1. Ni(NO) adsorbed on Ni(111): r2SCAN+rVV10//rev-vdW-DF2 (remark: the same calculation in rev-vdW-DF2 missed its lab check; a ligand is bound by another atom than usual) formation energy relative to Ni(s), NH₃(g), H₂O(g) and H₂(g) 3.00 eV
2. PO surface species on a NiSi₂(111) slab with silicon termination: RPBE//rev-vdW-DF2 (remark: the same calculation in rev-vdW-DF2 missed its lab check) formation energy referenced to gas-phase H₂O, PH₃ and H₂ -0.50 eV
3. Si-precovered Ir(211) (16.4 Si per nm²) with adsorbed SiF₃, 1.09 nm² cell: RPBE//rev-vdW-DF2 (remark: the same calculation in rev-vdW-DF2 missed its lab check on clean surfaces; the surface itself rearranges; the layer rearranges into a lower form than its reference; the layer is metastable) formation energy referenced to gas-phase HF, SiH₄ and H₂ -3.80 eV, ΔΔE_ads vs. clean surface (positive = weaker binding) 0.58 eV
4. MoCp2 adsorbed on Mo(110): optB88-vdW//rev-vdW-DF2 (remark: the same calculation in rev-vdW-DF2 missed its lab check) reaction energy of formation from solid molybdenum, gaseous CH₄ and gaseous H₂ 8.41 eV